Crystal  Case  Method  Remark  log10 of the rate constant of the forward reaction in s⁻¹ at 200 °C  log10 of the rate constant of the forward reaction in s⁻¹ at 300 °C  log10 of the rate constant of the forward reaction in s⁻¹ at 400 °C
elementary step Rh(CH₂CHCH₂)(CO)₂* → Rh(CH₂CHCH)(CO)₂* + H* on CH₂CHCH₂-covered Rh(211) with 1.9 preadsorbed CH₂CHCH₂ per nm²  cell cross-section 1.07 nm^2  harmonic transition-state theory on RPBE//rev-vdW-DF2  the layer rearranges into a higher form than its reference, and a lower one may exist; may be too fast, as any rise to the separated fragments isn't counted  9.0  9.6  10.0